First-principles data

Task: estimate the r2SCAN meta-GGA result for Nb4SnC2Se (P-6m2).
Answer: electrons per atom (filled shells, C 2p) 3.2, band centre from the Fermi level (filled shells, C 2p) -4.82 eV, electrons per atom (filled shells, Se 4p) 4.4 and band centre from the Fermi level (filled shells, Se 4p) -5.32 eV

Q: What does r2SCAN+rVV10 give for Rb2BaPbSb2 (Pmc21)?
A: The electrons per atom (filled shells, Rb 4p) is 6.0, the band centre from the valence band top (filled shells, Rb 4p) is -12.60 eV, the electrons per atom (filled shells, Ba 5p) is 6.0, the band centre from the valence band top (filled shells, Ba 5p) is -13.66 eV, the electrons per atom (filled shells, Pb 6s) is 1.8 and the band centre from the valence band top (filled shells, Pb 6s) is -8.42 eV.

Task: estimate the r2SCAN+rVV10 result for C11H20N2O3 (P1).
Answer: electrons per atom (filled shells, N 2p) 3.5 and band centre from the valence band top (filled shells, N 2p) -5.85 eV

Task: estimate the r2SCAN+rVV10 result for C14H20O5 (P21).
Answer: electrons per atom (filled shells, C 2p) 2.8, band centre from the valence band top (filled shells, C 2p) -4.57 eV, electrons per atom (filled shells, H 1s) 0.7, band centre from the valence band top (filled shells, H 1s) -5.14 eV, electrons per atom (filled shells, O 2p) 4.7 and band centre from the valence band top (filled shells, O 2p) -3.66 eV